Ba2Os3IrB3C (Pmm2); r2SCAN meta-GGA; formation energy per atom: -0.22 eV atom⁻¹